DFT results

MoGa5 (#167)
functional: r²SCAN
average imaginary part of the interband relative permittivity (800–2500 nm): 30

La5Sb4S (#71)
functional: r2SCAN+rVV10
density of states at the Fermi level: 0.28 per eV per atom

C14H14ClN (#2)
functional: r2SCAN+rVV10
45 component of the elastic stiffness tensor in Voigt notation: -0.7 GPa
46 component of the elastic stiffness tensor in Voigt notation: -0.3 GPa
56 component of the elastic stiffness tensor in Voigt notation: -1.0 GPa

Na3MnSc2Se6 (#12)
functional: r²SCAN
local magnetic moment on Mn: 3.93 μ_B